Simulation summary

harmonic transition-state theory on optB88-vdW//rev-vdW-DF2 run on elementary step CH₃CH₂C* + * → CH₃CHC* + H* on Rh(111) (remark: the same calculation in rev-vdW-DF2 missed its lab check on barriers) finished: log10 of the forward rate coefficient in s⁻¹ at 200 °C = 5.1, log10 of the forward rate coefficient in s⁻¹ at 300 °C = 6.4, log10 of the forward rate coefficient in s⁻¹ at 400 °C = 7.4, log10 of the site-normalized backward rate constant in s⁻¹ at unit coverages, 300 °C = 7.1
harmonic transition-state theory on rev-vdW-DF2 run on dissociation of adsorbed SiCl₂I into SiCl₂* and I* on Si-terminated t-WSi₂(112) (tetragonal) (remark: this method missed its lab check on barriers; the saddle has no imaginary mode on a rigid slab; the surface itself rearranges) finished: log10 of the forward rate coefficient in s⁻¹ at 200 °C = 11.4, log10 of the forward rate coefficient in s⁻¹ at 300 °C = 11.5, log10 of the forward rate coefficient in s⁻¹ at 400 °C = 11.7, log10 of the site-normalized backward rate constant in s⁻¹ at unit coverages, 300 °C = 7.4